At the DFT-HSE06 level, vanadium oxydifluoride (space group P2) shows a calculated E_g of 3.8 eV. At the r2SCAN+rVV10 level, MnN2O2 (space group P21/m) shows an elastic shear modulus of 17.7 GPa, a tensile modulus of 43.5 GPa, a Poisson's ratio (μ) of 0.23, a density of 2.47 g/cm^3, an incompressibility K of 7.7 GPa and a universal anisotropy factor A_U of 77. At the DFT-r2SCAN level, NaCm(CO3)2 (space group Pmc21) shows an avg. Bader vol. (Na) of 7.8 Å3, an average Bader volume of Cm of 16.5 Å3, an avg. Bader vol. (C) of 3.3 Å3 and an avg. Bader vol. (O) of 13.9 Å3. According to r2SCAN+U+rVV10, Rb3MnIn3Br8 (space group R-3m) has a closest Mn–Br contact distance of 2.74 Å, a closest In–Br contact distance of 3.27 Å and a closest Rb–Br contact distance of 3.35 Å. According to DFT-r2SCAN, VMoNi2 (space group P4/mmm) has a wavelength of the reflectance dip of 470 nm and a reflectivity at the dip of 58 %. At the DFT-r2SCAN level, Ti4ZnInC2 (space group P-6m2) shows a wavelength of the reflectance dip of 690 nm and a reflectivity at the dip of 41 %. At the r2SCAN+rVV10 level, Rb2Se2S (space group Cmc21) shows a closest Se–S contact distance of 2.25 Å and a closest Rb–S contact distance of 3.30 Å. According to DFT-r2SCAN, Mg4SnGe (space group R-3m) has a mean atomic volume of 24 Å³ per atom.